Simulation summary

According to r2SCAN, an O atom (bonded to 2 In and 2 Zn; 3.29 Å from the defect) at an O vacancy (charge 0; the missing O was bonded to 3 In; nearest metals In at 1.5 Å, In at 1.9 Å, In at 2.9 Å, In at 3.5 Å and In at 3.7 Å) in a-InGaZnO (In:Ga:Zn = 4:1:1) (remark: such values missed their lab check; a learned potential made the glass; the structure isn't a minimum in HSE06) has a quadrupole coupling C_Q of ¹⁷O of 1.33 MHz and a field-gradient asymmetry η of 0.33. At the r2SCAN level, the C-H pair (C_O–H_i) in bixbyite indium oxide (charge -1, C1 symmetry, local vibrational mode: the 3rd highest of 4, an asymmetric In-C-In stretch) (remark: its lab check passed, but had no case like this) shows a harmonic wavenumber of 694 cm-1 and a harmonic wavenumber (¹³C in place of ¹²C at the defect's C) of 674 cm-1. At the RPBE ΔSCF on r2SCAN+rVV10 geometries level, a surface Mo atom (bonded to 10 Mo, and to O of the adsorbate; 0.1 Å above the adsorbate-free surface's top heavy atom; one of 3 alike) beside intact adsorbed Si(OEt)4 on clean (110) surface of molybdenum (coverage 0.89 × 10¹⁴ cm⁻²) (remark: its lab check passed, but had no case like this; partly dissociated, with a bond stretched by over 18%) shows a core-level Mo 3d5/2 binding energy (from the Fermi level, calibrated to one measured line) of 227.84 eV and a core-level Mo 3d5/2 binding-energy shift (relative to the substrate's own line) of -0.06 eV. At the r2SCAN level, amorphous Ru46W28N26 with one W atom replaced by Rh (site-averaged) (remark: a learned potential made the glass) shows a Bader charge of Rh of 0.09 e, a Bader volume of Rh of 14.4 Å³, a magnetic moment of Rh of 0.0 μB and a distance from Rh to its nearest atom of 2.05 Å.